Computed values

LAK on r2SCAN geometries run on amorphous InGaZnO4 (cooled at 3 K/ps), Zn atom (neighbours O at 1.87, 1.92 and 2.01 Å; H at 1.65 Å; nearest metal Zn at 2.87 Å; 1.65 Å from the defect) at an O vacancy holding two H (charge 0; as two H on metals; the missing O was bonded to 2 In, 1 Ga and 1 Zn; nearest metals Ga at 1.7 Å, Zn at 2.0 Å, In at 2.2 Å, In at 2.6 Å and Zn at 3.3 Å) (remark: such values missed their lab check; a learned potential made the glass) finished: ⁶⁷Zn quadrupolar coupling constant C_Q = -22.1 MHz, electric field gradient asymmetry parameter = 0.76